First-principles data

Compound  Space group  System  experiment  Method  Result
Ga3PAs2  P3m1  Bi substitutional on As (site 1 of 2), +0.5% biaxial strain in the (0001) plane (cubic {111}), 5.56% Bi substitution  -  GGA-PBE  lattice constant a 4.025 Å; lattice constant c 9.845 Å; mean distance from the doped site to its 4 nearest neighbours 2.658 Å; change in volume per atom 0.564 %
IrRh2Al3  C2/m  -  -  GGA-PBEsol  lattice constant a 8.433 Å; lattice constant b 5.951 Å; lattice constant c 6.663 Å; density 10.03 g/cm³; mean distance to the nearest neighbour 2.569 Å; β of the conventional cell 108.5 °
CdSiP2  R3m  -  CdSiP2 (chalcopyrite, I-42d): density 3.997 g/cm³ (X-ray)  GGA-PBEsol  lattice constant a 3.905 Å; lattice constant c 19.55 Å; density 3.907 g/cm³; mean distance to the nearest neighbour 2.292 Å; shortest distance between two atoms 2.155 Å
TaSi4C5  Imm2  P substitutional on Si (site 2 of 2), dopant: P, 25%  -  GGA-PBEsol  lattice constant a 3.040 Å; lattice constant b 15.73 Å; lattice constant c 4.510 Å; mean distance from the doped site to its 4 nearest neighbours 1.817 Å; change in volume per atom -2.070 %